Q: What does r2SCAN+U give for hexagonal FePO4 (#181)?
A: The calculated band gap is 3.0 eV.

Q: What does DFT-r2SCAN give for orthorhombic Ba3CrN3 (#63)?
A: The calculated band gap is 0.0 eV.

Task: estimate the DFT-HSE06 result for triclinic C10H13NO5 (#2).
Answer: calculated band gap 3.4 eV

Task: estimate the r2SCAN+rVV10 result for Th4OsRhTe2 (P2/m).
Answer: calculated band gap 0.0 eV

Task: estimate the DFT-r2SCAN result for rhombohedral Rb2TlGa3F12 (#166).
Answer: calculated band gap 5.1 eV

Q: What does DFT-HSE06 give for hexagonal FrNbTe3 (#186)?
A: The calculated band gap is 0.0 eV.

Q: What does DFT-HSE06 give for double perovskite Sr2CaUO6?
A: The calculated band gap is 4.1 eV.

Q: What does DFT-HSE06 give for Cs3TbTm2Se6 (C2/m) (remark: 4f levels left out)?
A: The calculated band gap is 2.6 eV.

Task: estimate the r2SCAN+rVV10 result for RbTl2AgBr4 (Cmcm).
Answer: calculated band gap 2.7 eV

Task: estimate the DFT-HSE06 result for triclinic Ni(NO3)2·4H2O (#2).
Answer: calculated band gap 5.2 eV

Task: estimate the DFT-HSE06 result for monoclinic K4TcO4 (#12).
Answer: calculated band gap 1.8 eV

Task: estimate the DFT-HSE06 result for tetragonal ErBi2O4Br (#123) (remark: 4f levels left out).
Answer: calculated band gap 2.4 eV